Calculated properties

r2SCAN+rVV10 predicts that the reaction P(SiH3)3(g) → P(SiH3)2* + SiH3* (dissociative adsorption) at the two atoms of one dimer (bare Si and bare Si) on otherwise Cl-terminated Si(001)-(2×1) (periodic cell with a 2.36 nm² cross section) has an outward dipole change Δμ per cell (TS − initial surface) of 0.47 e Å, a net Hirshfeld charge on the reacting P centre at the saddle point of -0.01 e and a Δμ_z (outward), adsorbed-product state minus pre-step surface of 0.26 e Å.
r2SCAN+rVV10 predicts that the reaction WF6 → WF5* + F* (dissociative adsorption) on pristine α-quartz SiO2(0001) reconstructed to close the surface with siloxane bridges (periodic cell with a 1.44 nm² cross section) has an outward dipole change Δμ per cell (TS − initial surface) of -0.18 e Å.